At the DFT (LDA) level, a Ta-for-W substitution (Ta_W) (site 1 of 2) in MoW2SnS8 (space group Pmm2) (1 in 4) (remark: doubtful: it includes the strain energy of another functional's geometry) shows a ΔE_sub of -1.0 eV.

According to DFT (r2SCAN), a vanadium-for-Zr substitution in Zr2Si (space group I4/mcm) (1 in 16) has a ΔE_sub of 1.2 eV.

According to DFT (PBEsol), a Mo-for-Si substitution (Mo_Si) in wurtz-stannite HgCu2SiS4 (1 in 4) has a ΔE_sub of 1.6 eV.

At the vdW-DF2 level, a Mg-for-Sc substitution (Mg_Sc) in ScCs2Cl5 (space group P4/mmm) (1 in 4) (remark: doubtful: it includes the strain energy of another functional's geometry) shows a ΔE_sub of 3.6 eV.

At the r2SCAN+SOC level, a Pd-for-Ag substitution (Pd_Ag) (13-fold site) in CuAg2 (space group P4/nmm) (1 in 16) shows a ΔE_sub of -0.5 eV.

At the SevenNet-l3i5 (machine-learned potential) level, Mn substituting for Co (next to 9 Co, 1 Fe and 2 Ni) in FeCo7Ni2 (space group P-1) (1 in 21) shows a ΔE_sub of 0.2 eV.

At the DFT (r2SCAN) level, a Sn-for-Pd substitution (Sn_Pd) in Pd2Ti (space group I4/mmm) (1 in 18) shows a ΔE_sub of -0.3 eV.

At the DFT (LDA) level, a W-for-Pd substitution (W_Pd) (site 2 of 2) in D022 InPd3 (1 in 24) (remark: doubtful: it includes the strain energy of another functional's geometry) shows a ΔE_sub of 2.0 eV.